Calculated properties

r2SCAN gives RbGaSiO4 (P31c, No. 159) a distance to the next valence band of 0.00 eV.
r2SCAN+rVV10 predicts that C14H6CrO6S (P-1, No. 2) has a distance to the next valence band of 0.01 eV.
r2SCAN predicts that Sr2GeF8 (C2/m) has a distance to the next valence band of 0.07 eV.
r2SCAN gives Au2P7 (C2/m) a distance to the next valence band of 0.39 eV.
r2SCAN+rVV10 gives C14H20ClN (P2_1, No. 4) a distance to the next valence band of 0.12 eV.
r2SCAN predicts that zinc orthotellurate (P2_1/c, No. 14) has a distance to the next valence band of 0.08 eV.
r2SCAN predicts that Y(SeO4)Cl (C2/m, No. 12) has a distance to the next valence band of 0.31 eV.
r2SCAN gives double perovskite Ba2YBiO6 (Fm-3m, No. 225) a distance to the next valence band of 0.00 eV.